We ran binary-encounter-Bethe (BEB) theory on Hartree-Fock orbitals with an ωB97M-V threshold on gaseous SBr (name: sulfur monobromide) (remark: not checked against measurements) and found that its maximum total electron-impact ionization cross section is 7.41 Å² and its electron energy at the peak of the ionisation cross section is 62 eV.
When gaseous ZnMeBr (name: bromo(methyl)zinc) is calculated with binary-encounter-Bethe (BEB) theory on Hartree-Fock orbitals with an ωB97M-V threshold (remark: not checked against measurements), the maximum total electron-impact ionization cross section is 10.1 Å² and the electron energy at the peak of the ionisation cross section is 68 eV.
When gaseous SF3Cl (name: chlorotrifluorosulfur) is calculated with binary-encounter-Bethe (BEB) theory on Hartree-Fock orbitals with an ωB97M-V threshold, the maximum total electron-impact ionization cross section is 8.00 Å².
When gaseous MgCl(SH) (name: chloro(sulfanyl)magnesium) is calculated with binary-encounter-Bethe (BEB) theory on Hartree-Fock orbitals with an ωB97M-V threshold (remark: not checked against measurements), the maximum total electron-impact ionization cross section is 9.94 Å² and the electron energy at the peak of the ionisation cross section is 60 eV.
When gaseous SnH(OMe)3 (name: hydridotrimethoxotin) is calculated with binary-encounter-Bethe (BEB) theory on Hartree-Fock orbitals with an ωB97M-V threshold (remark: not checked against measurements), the maximum total electron-impact ionization cross section is 16.2 Å² and the electron energy at the peak of the ionisation cross section is 83 eV.
When gaseous ReCl2 (name: rhenium dichloride) is calculated with binary-encounter-Bethe (BEB) theory on Hartree-Fock orbitals with an ωB97M-V threshold (remark: not checked against measurements; Hartree-Fock's electronic state may differ from DFT's), the maximum total electron-impact ionization cross section is 11.3 Å² and the electron energy at the peak of the ionisation cross section is 70 eV.
We ran binary-encounter-Bethe (BEB) theory on Hartree-Fock orbitals with an ωB97M-V threshold on gaseous RhCp(py) (name: (cyclopentadienyl)(pyridine)rhodium) (remark: not checked against measurements; Hartree-Fock's electronic state may differ from DFT's) and found that its maximum total electron-impact ionization cross section is 27.9 Å² and its electron energy at the peak of the ionisation cross section is 77 eV.
When gaseous TaCl3I (name: trichloroiodotantalum) is calculated with binary-encounter-Bethe (BEB) theory on Hartree-Fock orbitals with an ωB97M-V threshold (remark: not checked against measurements; Hartree-Fock's electronic state may differ from DFT's), the maximum total electron-impact ionization cross section is 17.7 Å² and the electron energy at the peak of the ionisation cross section is 67 eV.
When gaseous SMe (name: methanethiyl radical) is calculated with binary-encounter-Bethe (BEB) theory on Hartree-Fock orbitals with an ωB97M-V threshold, the maximum total electron-impact ionization cross section is 6.60 Å².
When gaseous SnCl2(NMe2) (name: dichloro(dimethylamido)tin) is calculated with binary-encounter-Bethe (BEB) theory on Hartree-Fock orbitals with an ωB97M-V threshold (remark: not checked against measurements; its ionization threshold is unsure), the maximum total electron-impact ionization cross section is 17.6 Å² and the electron energy at the peak of the ionisation cross section is 68 eV.
We ran binary-encounter-Bethe (BEB) theory on Hartree-Fock orbitals with an ωB97M-V threshold on gaseous Mo(NtBu) (name: (tert-butylimido)molybdenum) (remark: not checked against measurements; Hartree-Fock's electronic state may differ from DFT's; a ground state's spin is unsure) and found that its maximum total electron-impact ionization cross section is 17.2 Å² and its electron energy at the peak of the ionisation cross section is 70 eV.
When gaseous CF3CH2I (name: 1,1,1-trifluoro-2-iodoethane) is calculated with binary-encounter-Bethe (BEB) theory on Hartree-Fock orbitals with an ωB97M-V threshold (remark: not checked against measurements), the maximum total electron-impact ionization cross section is 11.1 Å² and the electron energy at the peak of the ionisation cross section is 82 eV.
We ran binary-encounter-Bethe (BEB) theory on Hartree-Fock orbitals with an ωB97M-V threshold on gaseous MoCl3(OiPr) (name: trichloro(isopropoxo)molybdenum) (remark: not checked against measurements; Hartree-Fock's electronic state may differ from DFT's) and found that its maximum total electron-impact ionization cross section is 21.4 Å² and its electron energy at the peak of the ionisation cross section is 78 eV.
When gaseous BiH (name: bismuth monohydride) is calculated with binary-encounter-Bethe (BEB) theory on Hartree-Fock orbitals with an ωB97M-V threshold (remark: not checked against measurements), the maximum total electron-impact ionization cross section is 6.29 Å² and the electron energy at the peak of the ionisation cross section is 44 eV.
We ran binary-encounter-Bethe (BEB) theory on Hartree-Fock orbitals with an ωB97M-V threshold on gaseous Ti(OMe)4(OH2) (name: aquatetramethoxotitanium) (remark: not checked against measurements; Hartree-Fock's electronic state may differ from DFT's) and found that its maximum total electron-impact ionization cross section is 22.3 Å² and its electron energy at the peak of the ionisation cross section is 88 eV.
When gaseous Mo(NtBu)2Cl2 (name: bis(tert-butylimido)dichloromolybdenum) is calculated with binary-encounter-Bethe (BEB) theory on Hartree-Fock orbitals with an ωB97M-V threshold (remark: not checked against measurements; Hartree-Fock's electronic state may differ from DFT's), the maximum total electron-impact ionization cross section is 33.7 Å² and the electron energy at the peak of the ionisation cross section is 77 eV.